HfPt3S3Se5 in Pm | r2SCAN+D3(BJ) | volume 21.7 Å³/atom